Calculated properties

1. a-InGaZnO₄ (low density, 5.53 g/cc), O atom (bonded to 2 In and 1 Ga; 3.05 Å from the defect) at interstitial H (charge -1; as a hydroxyl; nearest metals Ga at 2.6 Å, Ga at 2.7 Å, Zn at 2.8 Å, In at 2.9 Å and In at 3.0 Å): r2SCAN meta-GGA (remark: such values missed their lab check; a learned potential made the glass; metals trap two of the electrons, and in HSE06 such forms are almost never as stable as charge +1; includes a lasting rearrangement of the glass) quadrupole coupling C_Q of ¹⁷O 4.85 MHz, field-gradient asymmetry η 0.22